Simulation summary

the gas-phase abstraction pathway from SiH4 + O to SiH3 + OH was studied in ωB97X-D3(BJ), where its bond length r(Si–H) (reactant 1, reacting bond) equals 1.48 angstrom, its first-reactant Mayer bond order for the Si–H bond that undergoes reaction equals 0.96 and its Si partial charge in the first reactant (Hirshfeld scheme) equals 0.29 e.
the reaction SiHCl2* → SiHCl* + Cl* on Si-terminated hexagonal MoSi2(10-11) was studied in rev-vdW-DF2 (remark: this method missed its lab check), where its ETS − EIS, with the adsorbed reactant as initial state equals 0.04 eV.
Within LDA, t-ZrO2 (space group P42/nmc) with 6.25% Y on cation sites, 1.56% compensating V_O and 1.56% uncompensated V_O, each per O site (stress-free, Zr30Y2O62 SQS supercell, one configuration) (remark: not checked against measurements) is found to have a shortest axis of the pseudocubic unit cell of 5.042 angstrom, a median of the three pseudocubic lattice parameters of 5.052 angstrom and a pseudocubic long-axis length of 5.094 angstrom.
Within PBEsol, HfO2:Al (Pca2₁, 6.25% cation-site substitution, 1.56% of O sites vacant for charge balance) ((001) film, equibiaxial strain +1%, one SQS realization, cell contents Hf30Al2O63) (remark: not checked against measurements) is found to have a cell length a of 5.271 angstrom, a lattice constant b of 5.048 angstrom and a c-axis length of 5.003 angstrom.
a vacuum-separated Hf0.5Zr0.5O2 (010) slab containing 6 cation planes and constructed from the non-centrosymmetric orthorhombic structure (space group Pca2_1) (polar axis: c, cation order: alternating Hf/Zr planes, biaxial strain: -1.5%, adsorbates: none) was studied in r2SCAN+rVV10 (remark: this method missed its lab check), where its cation interlayer relaxation Δd_1,2 vs. bulk (counted from the surface inward, top and bottom averaged) equals -2.7 %, its cation interlayer relaxation Δd_2,3 vs. bulk (counted from the surface inward, top and bottom averaged) equals 0.2 % and its cation interlayer relaxation Δd_3,4 vs. bulk (counted from the surface inward, top and bottom averaged) equals -0.5 %.
a Ga dangling bond (back-bonds to two As and one O) near Al2O3 on In0.5Ga0.5As(001) with a cation-terminated surface (0.5 Å into the In0.5Ga0.5As from interface 2, the lower cation-terminated (001) face of In0.5Ga0.5As against Al2O3, total charge +1, reaction: Ga-H → bare Ga + H in a nearby bond) was studied in HISS (remark: one path at one site in one model; the bonds that change differ from those named; an end point may not be fully relaxed; not checked against measurements), where its energy of the transition state relative to the neutral passivated site alone and a hole at the valence edge of In0.5Ga0.5As equals 1.10 eV.
CO on Se's site in free-standing monolayer 2H-WSe2 was studied in r2SCAN+rVV10, where its stable charge state at midgap Fermi level equals 0.00 e.
an N vacancy near the interface of Si2N2O on Si(001) (0.2 Å into the Si from interface 1, total charge +1, reaction: the N vacancy + H2 → 2 H on its cations) was studied in HISS (remark: one path at one site in one model; not checked against measurements), where its energy barrier from the initial state to the transition state equals 1.18 eV, its backward barrier equals 2.81 eV and its energy of the final state relative to the initial state equals -1.63 eV.